| Crystal | Case | Functional | Remark | Ir 4f7/2 XPS peak position on a Fermi-referenced binding-energy scale calibrated with one measured line [eV] | Ir 4f7/2 binding energy shift relative to the substrate peak [eV] |
|---|---|---|---|---|---|
| clean Ir(111) | surface Ir atom (bonded to 9 Ir, and to I and Ti of the adsorbate; 0.1 Å above the adsorbate-free surface's top heavy atom; one of 2 alike) beside reacted TiI4 (split into I2Ti (on Ir) and 2 × I (on Ir)), θ = 0.98 nm⁻² | RPBE ΔSCF on r2SCAN+rVV10 geometries | its lab check passed, but had no case like this; other products may be lower | 60.49 | -0.32 |